Computed values

LDA gives CaMgTe2 (R-3m) a calculated band gap of 1.57 eV.
Experiment gives GaAs (zincblende, F-43m) a formation enthalpy of -74 kJ/mol. N12 predicts that GaAs (P63/mmc) has a formation energy of -0.02 eV per atom.
r2SCAN predicts that orthorhombic NbPd2 (#71) has a volume of 15.6 Å³ per atom.
r2SCAN predicts that MnPtF6 (R-3) (+2% uniaxial strain along [11-20]) has a highest zone-centre vibration of the computed cell of 587.4 cm⁻¹, a largest spin moment on one atom of 4.246 μB, an energy relative to the unstrained cell of 0.405 meV/atom and a uniaxial stress, positive in tension of 0.482 GPa.